Calculated properties

Ni₂Ga₃Sb in R3̄m, no. 166 by DFT-r2SCAN => ρ 7.19 g cm⁻³, signed distance to the hull of all other phases (positive above) 64 meV per atom, atomization energy per atom 3.70 eV per atom, Fermi-level density of states 0.34 per eV per atom
SrYCuTe₃ in Cmcm, no. 63 by r²SCAN+rVV10 => ρ 5.87 g cm⁻³, signed distance to the hull of all other phases (positive above) -21 meV per atom, atomization energy per atom 4.41 eV per atom
Nb₅IrB₂ in I4/mcm, no. 140 by DFT-PBE => ρ 9.55 g cm⁻³, signed distance to the hull of all other phases (positive above) 127 meV per atom, atomization energy per atom 7.34 eV per atom, Fermi-level density of states 0.70 per eV per atom
Lu₂Sc₂ReNi₃ in Pn3̄m, no. 224 by DFT-r2SCAN => ρ 9.79 g cm⁻³, signed distance to the hull of all other phases (positive above) 141 meV per atom, atomization energy per atom 5.06 eV per atom, Fermi-level density of states 0.56 per eV per atom
NiSe₆I₂ in P1̄, no. 2 by r²SCAN+rVV10 => ρ 5.23 g cm⁻³, signed distance to the hull of all other phases (positive above) 47 meV per atom, atomization energy per atom 2.74 eV per atom
Ca₃UO₆ in R3, no. 146 by DFT-r2SCAN => ρ 5.15 g cm⁻³, signed distance to the hull of all other phases (positive above) 37 meV per atom, atomization energy per atom 6.26 eV per atom
FeClF2 in I41/amd by r²SCAN+U => ρ 2.71 g cm⁻³, signed distance to the hull of all other phases (positive above) 27 meV per atom
Mn₄Ge in I4/m, no. 87 by DFT-r2SCAN => ρ 6.82 g cm⁻³, signed distance to the hull of all other phases (positive above) -14 meV per atom, atomization energy per atom 3.49 eV per atom, Fermi-level density of states 0.44 per eV per atom
Co₂NiSi in F4̄3m, no. 216 by DFT-r2SCAN => ρ 7.89 g cm⁻³, signed distance to the hull of all other phases (positive above) 95 meV per atom, atomization energy per atom 4.92 eV per atom, Fermi-level density of states 0.43 per eV per atom
MnFeVTe₃ in R3m, no. 160 by DFT-r2SCAN => ρ 6.48 g cm⁻³, signed distance to the hull of all other phases (positive above) 117 meV per atom, atomization energy per atom 3.58 eV per atom
Cr₃VO₈ in Immm, no. 71 by DFT-r2SCAN => ρ 4.86 g cm⁻³, signed distance to the hull of all other phases (positive above) 26 meV per atom, atomization energy per atom 5.47 eV per atom, Fermi-level density of states 0.18 per eV per atom
cubic antiperovskite Ca₃SbN by r²SCAN+rVV10 => ρ 3.77 g cm⁻³, signed distance to the hull of all other phases (positive above) -136 meV per atom, atomization energy per atom 4.18 eV per atom
SrTi₂O₂F₄ in I4/mmm, no. 139 by DFT-r2SCAN => ρ 4.29 g cm⁻³, signed distance to the hull of all other phases (positive above) -10 meV per atom, atomization energy per atom 5.95 eV per atom, Fermi-level density of states 0.26 per eV per atom
K₂VO₂(AsO₄) in C2, no. 5 by DFT-r2SCAN => ρ 2.99 g cm⁻³, atomization energy per atom 4.73 eV per atom
HfAl2 in Fd-3m by DFT-r2SCAN => ρ 7.52 g cm⁻³, atomization energy per atom 5.02 eV per atom, Fermi-level density of states 0.23 per eV per atom [experiment: HfAl2 (P63/mmc): density 7.532 g/cm³ (X-ray)]
WMoNi2Si2 in Cmc21 by DFT-r2SCAN => ρ 10.35 g cm⁻³, atomization energy per atom 5.84 eV per atom, Fermi-level density of states 0.44 per eV per atom